Q: What does r2SCAN give for Mn2TbSi2 (space group I4/mmm) (remark: 4f moments left out)?
A: The magnetic moment is 0.00 μB per atom.
As measured, Mn2TbSi2 (I4/mmm) has a saturation moment per atom of 1.12 μB (ThCr2Si2 type, powder, 4.2 K, at 20 kOe, Faraday method).

Q: What does r2SCAN give for BeScSi (space group P63/mmc)?
A: The magnetic moment is 0.00 μB per atom.

Task: estimate the r2SCAN result for KSbB2O6 (space group P-3).
Answer: magnetic moment 0.00 μB per atom

Task: estimate the r²SCAN+D3 result for barium disulfide (space group I4/mcm).
Answer: magnetic moment 0.00 μB per atom

Task: estimate the r2SCAN result for CuAu-type BiNa.
Answer: magnetic moment 0.00 μB per atom

Task: estimate the r²SCAN+rVV10 result for K2PdH3 (space group P4/mmm).
Answer: magnetic moment 0.00 μB per atom

Q: What does r2SCAN give for Ta2LiNaO6 (space group P42/nmc)?
A: The magnetic moment is 0.00 μB per atom.

Task: estimate the r2SCAN result for PdLiF2 (space group P63/mmc) (remark: the magnetic order is undecided).
Answer: magnetic moment 0.00 μB per atom

Task: estimate the HSE06+D3 result for potassium cyanamide (space group C2/m).
Answer: magnetic moment 0.00 μB per atom

Task: estimate the r²SCAN+rVV10 result for Hf3K2Se6 (space group C2/m).
Answer: magnetic moment 0.00 μB per atom

Task: estimate the rev-vdW-DF2 result for ZrPI (space group Pmmn).
Answer: magnetic moment 0.00 μB per atom

Q: What does LDA give for TaSeS (space group P3m1)?
A: The magnetic moment is 0.00 μB per atom.